compound & space group & case & method & result \\
\hline
As4 Cd2 Nb1 Sb1 & Pmm2 & - & PBEsol & calculated band gap 0.0 eV \\
B32 LiAl & - & - & optB86b-vdW & lowest zone-centre optic mode frequency (negative when imaginary) 268.9 cm-1 \\
Al5 Cu3 Pt2 & P4/mmm & - & SevenNet-l3i5 (machine-learned potential) & cell volume per atom 14 Å^3/atom \\
Cd1 I1 Mg1 P1 & P3m1 & - & LDA & bulk modulus B_0 31 GPa \\
P2 Pb1 Sn1 & P6̄m2 & - & LDA & calculated band gap 0.0 eV \\
NaMn2InTe4 & I-42m & +1.5% uniaxial strain along [110] & r²SCAN & maximum site-projected spin moment 4.331 μB \\
Al1 Ga6 In1 N8 & P4̄2m & +1.2% isotropic strain within the (001) plane & PBE & lattice parameter along the a axis 4.648 Å; unit-cell parameter c 9.047 Å; ρ 5.710 g cm⁻³; average nearest-neighbor distance 1.970 Å; d_min(N–first shell) 1.916 Å; longest N bond length in the first coordination shell 2.142 Å \\
Ge1 Sn1 & Pmna & -0.5% isotropic strain within the (001) plane & PET-OMAD-S (machine-learned potential) & elastic strain energy 0.293 meV/atom; mean biaxial stress (tension positive) -0.328 GPa \\
Li2 Nb1 O6 Sb1 & R3̄ & - & LDA & ρ 5.268 g cm⁻³; average nearest-neighbor distance 1.939 Å; lattice parameter along the a axis 5.091 Å; unit-cell parameter c 13.67 Å; average of the 6 shortest interatomic distances from the Sb site 1.977 Å \\
Ag4 As1 Sb1 Sr1 & R3m & - & PBE+D4 & DOS within ~0.2 eV of E_F 0.145 states/eV per atom \\
wurtzite AlN & - & +2% uniaxial deformation along [112̄0] & PBE & mean strain normal to the load axis -0.499 % \\
Mg1 O4 Zn3 & P3m1 & -1% isotropic strain within the (112̄0) plane & MACE-MPA-0 (machine-learned potential) & elastic strain energy 1.341 meV/atom; mean biaxial stress (tension positive) -1.718 GPa \\